- amorphous-phase InGaZnO<sub>4</sub>, O atom (bonded to 3 In and 1 Zn; 2.46 Å from the defect) at an O vacancy holding one H (charge -1; as H on metal; the missing O was bonded to 2 In and 1 Zn; nearest metals In at 2.0 Å, In at 2.1 Å, Zn at 2.4 Å, Ga at 2.8 Å and Ga at 2.9 Å): HSE06 on r2SCAN geometries (remark: such values missed their lab check; a learned potential made the glass; metals trap two of the electrons, and in HSE06 such forms are almost never as stable as charge +1) nuclear quadrupole coupling constant C_Q of ¹⁷O -2.80 MHz